{"compound": "InGaZnO₄ (amorphous, low density, 5.53 g/cm³)", "system": "In atom (with a share of the trapped electrons; neighbours O at 2.18, 2.28 and 2.42 Å; nearest metal Ga at 3.05 Å; 3.42 Å from the defect) at interstitial H (charge -1; as a hydroxyl; nearest metals Zn at 2.4 Å, Zn at 2.5 Å, Zn at 2.6 Å, In at 3.3 Å and Ga at 3.4 Å)", "method": "r2SCAN", "remark": "such values missed their lab check, which had only other elements; a learned potential made the glass; it may ionize in a larger cell; metals trap two of the electrons, and in HSE06 such forms are almost never as stable as charge +1; includes a lasting rearrangement of the glass", "quadrupole coupling C_Q of ¹¹⁵In [MHz]": -223, "field-gradient asymmetry η": 0.55}